First-principles data

rhombohedral Ag1 Ga1 Se1 Te1 (R3m) (using the InGaSeTe cell parameters) was studied in PBE+D3(BJ), where its mean distance to the nearest neighbour equals 2.611 Å.

orthorhombic Co3 Fe1 (Cmmm) ((001)-plane biaxial strain: +2.4%, cell clamped out of plane) was studied in DFT (PBEsol), where its mean distance to the nearest neighbour equals 2.478 Å, its shortest distance from Co to its first shell of neighbours equals 2.478 Å and its longest distance from Co to its first shell of neighbours equals 2.529 Å.

half-Heusler NiTiSb (using the NiMnSb cell parameters) was studied in DFT (PBEsol), where its mean distance to the nearest neighbour equals 2.520 Å and its mean distance from the Ti site to its 4 nearest neighbours equals 2.520 Å.

A nanosheet of Al1 Ga2 Sb3 Se9 was studied in DFT (PBEsol), where its mean distance to the nearest neighbour equals 2.635 Å, its height between the outermost atoms equals 6.432 Å, its lattice constant a equals 6.647 Å and its mean distance from the Se site to its first shell of neighbours equals 2.746 Å.

Within DFT-LDA, Cs2CdSe2O6 (R-3m) (+1.5% biaxial strain in the (10-10) plane, other dimensions held) is found to have a mean distance to the nearest neighbour of 2.024 Å, a shortest distance from Cd to its first shell of neighbours of 2.306 Å and a longest distance from Cd to its first shell of neighbours of 2.328 Å.

Within DFT (PBE), cubic Bi1 Sn1 (Fm-3m) (ε = +2% along [110], all other strain components zero) is found to have a mean distance to the nearest neighbour of 3.185 Å, a shortest distance from Sn to its first shell of neighbours of 3.185 Å and a longest distance from Sn to its first shell of neighbours of 3.217 Å.

CdCO3 (R-3c) (on the lattice of FeCO3) was studied in r2SCAN meta-GGA, where its mean distance to the nearest neighbour equals 1.441 Å and its mean distance from the Cd site to its 6 nearest neighbours equals 2.141 Å.

HfNiSi4 (P2/c) (on the lattice of TiNiSi4) was studied in DFT (PBEsol), where its mean distance to the nearest neighbour equals 2.406 Å and its mean distance from the Hf site to its 10 nearest neighbours equals 2.649 Å.

hexagonal ordered Nb0.5Ta0.5N (P-6m2) (using the NbVN2 cell parameters) was studied in r2SCAN meta-GGA, where its mean distance to the nearest neighbour equals 2.149 Å and its mean distance from the Ta site to its 6 nearest neighbours equals 2.148 Å.

A nanosheet of Cl3 Ga1 (using the ScCl3 cell parameters) was studied in DFT (PBEsol), where its mean distance to the nearest neighbour equals 2.407 Å, its height between the outermost atoms equals 2.681 Å and its mean distance from the Ga site to its 6 nearest neighbours equals 2.407 Å.

Within DFT (PBEsol), monoclinic Co1 Ni1 Pt2 (Cm) (ε = -1.5% along [100], all other strain components zero) is found to have a mean distance to the nearest neighbour of 2.553 Å, a shortest distance from Co to its first shell of neighbours of 2.546 Å and a longest distance from Co to its first shell of neighbours of 2.721 Å.

Within r2SCAN meta-GGA, a nanosheet of Bi2 S3 (biaxial in-plane strain ε = +2%) is found to have a mean distance to the nearest neighbour of 2.645 Å, a height between the outermost atoms of 6.112 Å, a shortest distance from Bi to its first shell of neighbours of 2.582 Å and a longest distance from Bi to its first shell of neighbours of 3.008 Å.

trigonal ordered HfS0.5Se1.5 (P3m1) ((0001)-plane biaxial strain: +2%, cell clamped out of plane) was studied in PBE+D3(BJ), where its mean distance to the nearest neighbour equals 2.639 Å, its shortest distance from S to its first shell of neighbours equals 2.557 Å and its longest distance from S to its first shell of neighbours equals 2.557 Å.

A nanosheet of S2 Ta1 (biaxial in-plane strain ε = +1%) was studied in DFT (PBEsol), where its mean distance to the nearest neighbour equals 2.470 Å, its height between the outermost atoms equals 3.099 Å, its shortest distance from S to its first shell of neighbours equals 2.470 Å and its longest distance from S to its first shell of neighbours equals 2.470 Å.

Within DFT-LDA, Y2Sc3AlN6 (P3m1) (+1.5% biaxial strain in the (0001) plane, other dimensions held) is found to have a mean distance to the nearest neighbour of 2.261 Å, a shortest distance from N to its first shell of neighbours of 2.169 Å and a longest distance from N to its first shell of neighbours of 2.368 Å.

Within DFT (PBEsol), monoclinic Ni2 Pd1 Si4 Zr1 (Pm) ((001)-plane biaxial strain: +4.5%, cell clamped out of plane) is found to have a mean distance to the nearest neighbour of 2.415 Å, a shortest distance from Zr to its first shell of neighbours of 2.769 Å and a longest distance from Zr to its first shell of neighbours of 3.361 Å.

Within DFT (PBEsol), PbSi7C8 (R3m) (+1% biaxial strain in the (0001) plane, other dimensions held) is found to have a mean distance to the nearest neighbour of 1.901 Å, a shortest distance from Pb to its first shell of neighbours of 2.120 Å and a longest distance from Pb to its first shell of neighbours of 2.292 Å.

Within r2SCAN meta-GGA, orthorhombic In2 O4 Pb1 (Ama2) ([001], [010] shear strain component = +1.5%) is found to have a mean distance to the nearest neighbour of 2.080 Å, a shortest distance from In to its first shell of neighbours of 2.041 Å and a longest distance from In to its first shell of neighbours of 2.090 Å.

Within DFT (PBEsol), orthorhombic ordered InP0.5As0.5 (Pmm2) ((001)-plane biaxial strain: +4.5%, cell clamped out of plane) is found to have a mean distance to the nearest neighbour of 2.660 Å, a shortest distance from P to its first shell of neighbours of 2.639 Å and a longest distance from P to its first shell of neighbours of 2.642 Å.

Within r2SCAN+rVV10, Ge4STe3 (Pm) (+4.5% biaxial strain in the (010) plane, other dimensions held) is found to have a mean distance to the nearest neighbour of 2.658 Å, a shortest distance from S to its first shell of neighbours of 2.406 Å and a longest distance from S to its first shell of neighbours of 2.544 Å.

Within DFT (PBEsol), monoclinic ordered Sc2Se1.5Te1.5 (C2) ([010], [001] shear strain component = +2.4%) is found to have a mean distance to the nearest neighbour of 2.711 Å, a shortest distance from Te to its first shell of neighbours of 2.827 Å and a longest distance from Te to its first shell of neighbours of 2.946 Å.

monoclinic ordered GeS0.5Se0.5 (P2_1/m) (ε = +1.5% along [010], all other strain components zero) was studied in rev-vdW-DF2, where its mean distance to the nearest neighbour equals 2.498 Å, its shortest distance from Se to its first shell of neighbours equals 2.593 Å and its longest distance from Se to its first shell of neighbours equals 2.601 Å.

Ti3MoSi4 (Pm) (+3% uniaxial strain along [010], other dimensions held) was studied in DFT (PBE), where its mean distance to the nearest neighbour equals 2.503 Å, its shortest distance from Mo to its first shell of neighbours equals 2.556 Å and its longest distance from Mo to its first shell of neighbours equals 2.701 Å.

Within DFT (PBE), rhombohedral ordered Sc0.4In0.2Ga0.4N (R-3m) ((0001)-plane biaxial strain: +2.25%, cell clamped out of plane) is found to have a mean distance to the nearest neighbour of 2.244 Å, a shortest distance from In to its first shell of neighbours of 2.353 Å and a longest distance from In to its first shell of neighbours of 2.353 Å.

MgSc2S4 thiospinel (using the MgIn2S4 cell parameters) was studied in DFT (PBEsol), where its mean distance to the nearest neighbour equals 2.522 Å and its mean distance from the Sc site to its 6 nearest neighbours equals 2.599 Å.

tetragonal B1 Ga1 P2 (P-4m2) (using the InBP2 cell parameters) was studied in DFT (PBEsol), where its mean distance to the nearest neighbour equals 2.192 Å and its mean distance from the Ga site to its 4 nearest neighbours equals 2.399 Å.

Within r2SCAN meta-GGA, ZrGeO4 (Pmn21) (+3% biaxial strain in the (100) plane, other dimensions held) is found to have a mean distance to the nearest neighbour of 1.981 Å, a shortest distance from Zr to its first shell of neighbours of 2.058 Å and a longest distance from Zr to its first shell of neighbours of 2.233 Å.

Within DFT-LDA, tetragonal Mn1 O6 Sr2 Ti1 (P4/mmm) (ε = +2% along [100], all other strain components zero) (remark: not the ground state) is found to have a mean distance to the nearest neighbour of 2.045 Å, a shortest distance from Ti to its first shell of neighbours of 1.908 Å and a longest distance from Ti to its first shell of neighbours of 1.946 Å.

Within DFT (PBEsol), trigonal Co1 Fe1 Ni1 (P3m1) (ε = +2% along [0001], all other strain components zero) is found to have a mean distance to the nearest neighbour of 2.457 Å, a shortest distance from Co to its first shell of neighbours of 2.457 Å and a longest distance from Co to its first shell of neighbours of 2.534 Å.

orthorhombic Ge2 Hf1 O8 Si1 (C222) (using the HfGe2TiO8 cell parameters) was studied in DFT (PBE), where its mean distance to the nearest neighbour equals 1.907 Å and its mean distance from the Si site to its 6 nearest neighbours equals 1.877 Å.

tetragonal Mo2 N1 (I4_1/amd) ((110)-plane biaxial strain: +2%, cell clamped out of plane) was studied in DFT (PBE), where its mean distance to the nearest neighbour equals 2.112 Å, its shortest distance from Mo to its first shell of neighbours equals 2.112 Å and its longest distance from Mo to its first shell of neighbours equals 2.149 Å.

Within DFT (PBEsol), trigonal As2 Bi1 Ga2 In1 (P3m1) (using the InGa2Sb2Bi cell parameters) is found to have a mean distance to the nearest neighbour of 2.623 Å and a mean distance from the As site to its 4 nearest neighbours of 2.678 Å.